First-principles data

crystal, symmetry, system, theory, remark, substitution energy [eV]
FeRh4, I4/mmm, "point defect Co_Fe, 1 in 5", r2SCAN, not the ground state, -0.01
Mn2CoAl, F-43m, "Ga substituting for Mn (next to 4 Co and 4 Mn), 1 in 16", vdW-DF-C09, doubtful: it includes the strain energy of another functional's geometry, -1.00
Ba4Mg2RhCu, P-6m2, "Ag substituting for Cu, 1 in 4", PBEsol, -, -0.52
Ga2AlB3As6, P1, "point defect P_As (site 5 of 6), 1 in 24", LDA, doubtful: it includes the strain energy of another functional's geometry, -0.39
Cs3As2Cl9, P-3m1, "point defect Rb_Cs (site 2 of 2), 1 in 6", PBEsol+D3(BJ), doubtful: it includes the strain energy of another functional's geometry, 0.23
W2GeSi3, P21/m, "As substituting for Ge, 1 in 4", r2SCAN, -, 0.57
Ga5AlAs4Sb2, P3m1, "point defect Si_Sb (next to 4 Ga), 1 in 8", PET-MAD-S 1.6 (machine-learned potential), -, 0.51
LaScRhSi2, I-4m2, "Al substituting for Si, 1 in 10", HSE06, -, 0.95